Calculated properties

Compound  Symmetry  System  Method  Minimum interatomic distance r_min for Al-Al pairs [angstrom]  Shortest Al–Ga distance [angstrom]  Shortest Al–Ni distance [angstrom]  Minimum interatomic distance r_min for Ga-Ga pairs [angstrom]  Shortest Ga–Ni distance [angstrom]  Minimum interatomic distance r_min for Ni-Ni pairs [angstrom]
NiAl (nickel monoaluminide)  Pm-3m  randomly distributed substitutional Ga on Al sites, 25.0 per 100 lattice sites, or 50% of the Al sites  GGA-PBEsol  2.84  2.84  2.46  2.85  2.46  2.83